DFT results

According to r²SCAN, Ni at the Σ7 (321)[-111] symmetric tilt grain boundary in bcc Mo (one solute atom per 0.93 nm²) (remark: this method missed its lab check) has a lowest segregation energy, referenced to a substitutional site in bulk Mo (negative values favour segregation) of -1.35 eV.